Simulation summary

compound; symmetry; case; method; remark; result
Ta2ScK3O9; No. 164; neutral O vacancy (V(O)) (next to 1 Sc and 1 Ta), 30-atom simulation cell, with respect to the elemental phases; DFT-r2SCAN; -; defect formation energy -0.50 eV
CuSbTe; No. 62; Mn-for-Cu substitution (Mn(Cu)), substituted fraction x = 1/8; DFT-HSE06; doubtful: the moment doesn't fit the electron count, so bands are partly filled on this k-mesh; "theoretical energy gap between occupied and unoccupied states 0.000 eV; total spin moment ms of the cell 4.5 μ_B; maximum local spin moment 4.380 μ_B"
Sn6Rh4La; No. 121; -; PET-OMat-S (machine-learned potential); -; "G_VRH 47.27 GPa; E_Hill 123.3 GPa; elastic tensor component C11 187.2 GPa; elastic tensor component C12 55.49 GPa; elastic tensor component C13 62.98 GPa; elastic tensor component C33 207.8 GPa"
Ru4WV5; No. 123; (110) face, 6.3 Å thick film; DFT-PBEsol; -; DOS near EF (about ±0.2 eV) 0.974 states/eV per atom
In2Ti2N; No. 166; -; DFT-HSE06; -; DOS near EF (about ±0.2 eV) 0.422 states/eV per atom
NiPtSi2; No. 11; -; optB86b-vdW; -; DOS near EF (about ±0.4 eV) 0.313 states/eV per atom
Ag2CaSr; -; slab cut parallel to the (110) plane, thickness ≈ 11 Å; DFT-HSE06; -; theoretical electronic band gap 0.00 eV
Nb2SrBa3O9; No. 164; -; MACE-MPA-0 (machine-learned potential); -; formation energy per atom -2.98 eV atom⁻¹
Fe6BGe2; No. 189; neutral Fe vacancy (V(Fe)) (13-fold site), 27-atom simulation cell, with respect to the elemental phases; PET-OMat-S (machine-learned potential); -; defect formation energy 0.80 eV
IrRuLaP2; No. 129; -; DFT-HSE06; -; DOS near EF (about ±0.2 eV) 0.249 states/eV per atom
GaInB2As2P2; No. 1; -; DFT-PBEsol; -; "density 4.937 g cm⁻³; average nearest-neighbor distance 2.137 Å; mean nearest-neighbor distance dNN(As) 2.093 Å; mean nearest-neighbor distance dNN(P) 2.026 Å"
Cu2Sn2As2PSb; P1; -; PET-OMat-S (machine-learned potential); -; formation energy per atom 0.00 eV atom⁻¹
Al2AgPtTi2; No. 187; (11-20) face, 6.6 Å thick film; HSE03; -; work function 4.74 eV
BiTlNaCs; No. 160; neutral interstitial Na (Na(i)), 32-atom simulation cell, with respect to the elemental phases; r²SCAN+D4; doubtful: it includes the strain energy of another functional's geometry; defect formation energy 0.45 eV
copper germanium telluride (Cu2GeTe3); No. 8; C-for-Ge substitution (C(Ge)), substituted fraction x = 1/5; DFT-HSE06; doubtful: it includes the strain energy of another functional's geometry; ΔE_sub 3.90 eV
Zn2MgSrGe2; No. 164; -; DFT-PBEsol; -; V/N 20.2 Å3/atom
Cs3SbTe3; No. 160; Zn-for-Sb substitution (Zn(Sb)), substituted fraction x = 1/4; DFT-PBEsol; -; ΔE_sub 0.50 eV
Zn2Sn2SrBaSb4; No. 8; -; DFT-r2SCAN; -; "density 5.806 g cm⁻³; average nearest-neighbor distance 2.949 Å; lattice parameter a 17.56 Å; lattice parameter b 4.743 Å; unit cell dimension c 7.420 Å; lattice angle β of the conventional cell 90.03 deg"
Ga2PtCa; No. 63; -; DFT-r2SCAN; -; "lattice parameter a 4.253 Å; lattice parameter b 10.24 Å; unit cell dimension c 7.010 Å; density 8.146 g cm⁻³; average nearest-neighbor distance 2.667 Å; closest atom–atom distance 2.593 Å"
Cr2CeCSi2; No. 123; neutral Cr-on-Si antisite (Cr(Si)), 24-atom simulation cell, with respect to the elemental phases; MACE-MPA-0 (machine-learned potential); -; defect formation energy 1.62 eV
Cu2Pt9Ta; No. 123; Mo-for-Ta substitution (Mo(Ta)), substituted fraction x = 1/4; N12; -; DOS near EF (about ±0.4 eV) 0.889 states/eV per atom
SiGe; No. 12; (001) face, H-capped slab of thickness 6.7 Å; DFT-PBEsol; doubtful: the cell's symmetry or starting geometry may have kept it from a lower structure; nucleus-to-nucleus film thickness excluding hydrogen atoms 5.336 Å
AlNi3YB; No. 191; neutral Y vacancy (V(Y)) (next to 6 Al, 12 Ni and 2 Y), calculated in a cell of 36 atoms; optPBE-vdW; -; DOS near EF (about ±0.4 eV) 0.526 states/eV per atom
VPd2NiGe2; P-4m2; (001) surface, 6.6 Å film; DFT-HSE06; -; "DOS near EF (about ±0.2 eV) 0.252 states/eV per atom; spin polarisation in the vicinity of the Fermi level -32.68 %; maximum local spin moment 1.975 μ_B"
YTiIr2Al; I-4m2; -; r²SCAN+SOC; -; V/N 18.4 Å3/atom
tetragonal YNbO4; I41/a; (001) surface, 5.4 Å film; DFT-r2SCAN; -; VBM depth below vacuum 7.56 eV
WTa2TiN4; No. 156; -; DFT-PBEsol; -; "DOS near EF (about ±0.4 eV) 0.249 states/eV per atom; G_VRH 239.5 GPa; E_Hill 584.5 GPa; elastic tensor component C11 657.4 GPa; elastic tensor component C12 206.3 GPa; elastic tensor component C13 153.0 GPa"
ε-titanium monoxide; -; Ir-for-Ti substitution (Ir(Ti)) (6-fold site), substituted fraction x = 1/18; DFT-r2SCAN; -; DOS near EF (about ±0.4 eV) 0.187 states/eV per atom
Zn2Fr2Te3; No. 12; (010) face, 11.2 Å thick film; DFT-HSE06; doubtful: the cell's symmetry or starting geometry may have kept it from a lower structure; theoretical direct band gap 2.166 eV
HfMnF6; No. 148; (10-10) face, 6.7 Å thick film; DFT-r2SCAN; -; VBM depth below vacuum 7.11 eV
L10 IrV; -; As-for-vanadium substitution (As(V)), substituted fraction x = 1/16; DFT-PBEsol; -; ΔE_sub 0.85 eV
Ga2Ti3Hf; No. 26; (010) face, 8.3 Å thick film; MS-B86bl; doubtful: it includes the strain energy of another functional's geometry; γ_surf 2.10 J/m2